crystal & symmetry & case & method & result \\
\hline
LaLuAg2Te4 & Cmm2 & - & r2SCAN, of the electrons alone, at long wavelengths & refractive index anisotropy (Δn) 0.181; n 3.079 \\
monoclinic SrPbI$_{4}$ & P2/c & - & r2SCAN+rVV10 & volume 42.2 Å3/atom \\
cubic Be$_{4}$WO$_{7}$ & F$\bar{4}$3m & - & phonons at Γ and the response to a field (r2SCAN) & static dielectric constant used in AMSET 14.2; effective polar-optical-phonon (POP) energy 87 meV \\
trigonal Pt$_{2}$Ga$_{2}$Sn & P$\bar{3}$m1 & wavelength: 633, thickness: 10 & DFT-PBEsol & CIELAB b* 9; C* (CIE L*C*h) 9; solar absorptivity of a planar surface 25 %; luminous transmittance in daylight (10 nm film) 26 %; width of the energy window where the principal components of Re ε differ in sign 0.00 eV; absolute reflectance anisotropy between polarizations at 633 nm 11 points \\
CsY3Zn4Te2 & P63/mmc & - & DFT-r2SCAN & E$_{f}$ -0.91 eV/atom \\
cubic Mg$_{4}$Ir$_{7}$As$_{6}$ & Im$\bar{3}$m & - & DFT-r2SCAN & theoretical E$_{g}$ 0.00 eV \\
rhombohedral Li$_{2}$Mg$_{2}$In & R$\bar{3}$m & - & DFT-PBEsol & magnetic moment per atom 0.00 μB/atom \\
rhombohedral ordered K$_{0.5}$Na$_{0.5}$H & R$\bar{3}$m & - & DFT-r2SCAN & crystallographic density D$_{x}$ 1.49 g cm⁻³; energy relative to the most stable decomposition products 37 meV atom⁻¹; crystal binding energy relative to isolated atoms 1.91 eV/atom \\
trigonal Ti(SeO$_{3}$)$_{2}$ & P3 & - & r2SCAN+rVV10 & magnetic moment per atom 0.00 μB/atom \\
hexagonal Li$_{2}$MoAgB$_{4}$ & P$\bar{6}$m2 & - & DFT-r2SCAN & magnetic moment per atom 0.00 μB/atom \\
monoclinic WOSBr & C2 & - & r2SCAN+rVV10 & theoretical E$_{g}$ 0.90 eV \\
CsAuZn2 & R-3m & - & DFT-PBEsol & electrical resistivity of a square nanowire 8 nm wide at 300 K 26.9 μΩ·cm \\
cubic Ta$_{6}$BeGe & Pm$\bar{3}$ & - & DFT-r2SCAN & crystallographic density D$_{x}$ 14.55 g cm⁻³; energy relative to the most stable decomposition products 270 meV atom⁻¹; crystal binding energy relative to isolated atoms 6.93 eV/atom; D(E$_{F}$) 1.28 per eV per atom \\
NaSH & P63mc & - & DFT-r2SCAN & high-frequency dielectric constant 2.53 \\
orthorhombic Mg$_{4}$AuHg & Pmc2$_{1}$ & - & r2SCAN, from the optical spectrum & free-carrier plasma frequency ω$_{p}$ 5.95 eV \\
orthorhombic LuTe$_{3}$ & Cmcm & - & DFT-PBEsol & electron-phonon-coupling-weighted log-average phonon energy 11.9 meV; twice the first moment of the Eliashberg function α²F(ω) 61 meV² \\